Crystal	Symmetry	Method	Calculated band gap E<sub>g</sub> [eV]
Ti<sub>2</sub>LiSb<sub>3</sub>	P-4m2	DFT-HSE06	0.00